First-principles data

* MoSSe (P-6m2), (0001) biaxial strain, ε∥ = +3%, ε⊥ = 0: PET-OMAD-S+D3(BJ) (machine-learned potential) E_strain 25.36 meV/atom, average in-plane normal stress (+ tensile, − compressive) 7.312 GPa
* AlGa3As2Sb2 (Pmm2): SevenNet-0 (machine-learned potential) average volume per atom 26.7 Å³/atom
* Au2Bi (Fd-3m), at 1 GPa: TPSS density of states within about 0.2 eV of the Fermi energy 0.223 states/eV per atom
* ordered In0.5Ga0.5As (P3m1), biaxial ε∥ = -0.75%, (11-20) plane: GGA-PBEsol E_strain 1.166 meV/atom, average in-plane normal stress (+ tensile, − compressive) -0.903 GPa
* InGa3Se3S (P3m1): PET-OMat-S+D3(BJ) (machine-learned potential) average volume per atom 24.9 Å³/atom
* GeSiN2O (Cm), +3% [010] uniaxial strain, lateral dimensions fixed: LDA hole eff. mass (directional harmonic avg.) 2.178 m_0
* Ga2CdZn2GeO8 (Cm), -1.5% [010] uniaxial strain, lateral dimensions fixed: WC electron effective mass m* 0.16 m_0
* ordered FeSe0.5Te0.5 (P4mm), biaxial ε∥ = -3.6%, (001) plane: LDA density of states within about 0.2 eV of the Fermi energy 0.824 states/eV per atom, average vF 2.488 10⁵ m/s, spin polarisation of the electronic states near the Fermi level -14.91 %, largest local spin magnetic moment μ_spin 1.734 μ_B, E_strain 28.88 meV/atom, average in-plane normal stress (+ tensile, − compressive) -7.364 GPa
* CdCl2 (P-4m2): PBEsol+D3(BJ) (remark: doubtful: it includes the strain energy of another functional's geometry) relative energy vs. the R-3m polymorph 104.8 meV/atom
* Ta3Cr3C4 (P-3m1), at p = 5 GPa: LAK total magnetic moment per atom 0.60 μ_B/atom
* ZrTe2 (P-3m1): rev-vdW-DF2 lowest zone-centre optic mode frequency (negative when imaginary) 99.39 cm-1
* Zr2P2ClBr, sheet, -2% biaxial strain in its plane: PET-OMat-S (machine-learned potential) E_strain 3.571 meV/atom, average in-plane stress (tensile positive) -1.264 N/m